DFT results

Q: What does r²SCAN+D3(BJ) give for N2SeS2O2 in C2/c (at p = 1 GPa)?
A: The lowest zone-center optical phonon frequency (negative if imaginary) is 31.63 cm^-1.